DFT results

- monoclinic FeOF (space group P21/c): r2SCAN+U maximum integrated spin magnetization within an atomic sphere 3.84 Bohr magnetons, average spin splitting within 1 eV below the valence band maximum 0.080 eV, average spin splitting in the lowest 1 eV of unoccupied states 0.018 eV, E(best non-AM order) − E(best AM order) 2.7 meV per magnetic atom [measured: FeOF (P42/mnm): ordered moment 4.8 μB (for Fe, 4.2 K)]
- monoclinic RbCaCoBr5 (space group C2/c): r2SCAN+U+rVV10 maximum integrated spin magnetization within an atomic sphere 2.62 Bohr magnetons
- BaLa2CrN4 (space group Cmcm): DFT (r2SCAN) maximum integrated spin magnetization within an atomic sphere 1.32 Bohr magnetons
- hexagonal Hf3Zr3FeGa2 (space group P-62m): DFT (r2SCAN) maximum integrated spin magnetization within an atomic sphere 1.36 Bohr magnetons
- monoclinic RaCoTeO6 (space group C2): r2SCAN+U maximum integrated spin magnetization within an atomic sphere 0.97 Bohr magnetons
- trigonal Ag2FeScO4 (space group P-3m1): r2SCAN+U maximum integrated spin magnetization within an atomic sphere 4.02 Bohr magnetons
- monoclinic CrNbO4 (space group C2/m): r2SCAN+U maximum integrated spin magnetization within an atomic sphere 2.38 Bohr magnetons
- tetragonal Fr2MoOCl5 (space group I4mm): r2SCAN+U+rVV10 maximum integrated spin magnetization within an atomic sphere 0.42 Bohr magnetons
- tetragonal Yb5Fe4Al17Si6 (space group P4/mmm): DFT (r2SCAN) maximum integrated spin magnetization within an atomic sphere 0.59 Bohr magnetons
- trigonal BiFePtO6 (space group P-31c): r2SCAN+U maximum integrated spin magnetization within an atomic sphere 3.90 Bohr magnetons
- CsLiTcI6 (space group P312): r2SCAN+rVV10 maximum integrated spin magnetization within an atomic sphere 2.32 Bohr magnetons
- rhombohedral Na6OsO6 (space group R-3): DFT (r2SCAN) maximum integrated spin magnetization within an atomic sphere 0.90 Bohr magnetons
- monoclinic CsK2Mn3(P2O7)2Cl (space group P2/c): r2SCAN+U maximum integrated spin magnetization within an atomic sphere 4.26 Bohr magnetons
- orthorhombic Fe2NiIr3 (space group Cmmm): DFT (r2SCAN) maximum integrated spin magnetization within an atomic sphere 3.26 Bohr magnetons
- orthorhombic NaCuNpSe3 (space group Cmcm): DFT (r2SCAN) maximum integrated spin magnetization within an atomic sphere 3.11 Bohr magnetons, E(best non-AM order) − E(best AM order) -0.2 meV per magnetic atom
- triclinic Li6Co2O7 (space group P-1): r2SCAN+U maximum integrated spin magnetization within an atomic sphere 0.97 Bohr magnetons